Computed values

r²SCAN run on Y4Pt3 (R-3, No. 148) finished: wavelength of the dip in R(λ) = 400 nm, dip reflectivity R_dip = 34 %
r²SCAN run on EuBe2P2 (P-3m1, No. 164) finished: wavelength of the dip in R(λ) = 410 nm, dip reflectivity R_dip = 30 %
r²SCAN run on Ni2SbTe (Pbcm, No. 57) finished: wavelength of the dip in R(λ) = 430 nm, dip reflectivity R_dip = 37 %
r²SCAN run on Y2OS (P4/nmm, No. 129) finished: wavelength of the dip in R(λ) = 570 nm, dip reflectivity R_dip = 33 %